Calculated properties

## an extra Cl atom in amorphous TiN, mean over cells, at the highest saddle of the easiest endless path
r2SCAN results
remark: a learned potential made the glass
distance from Cl to the nearest host atom: 2.29 Å
CN(Cl): 7.5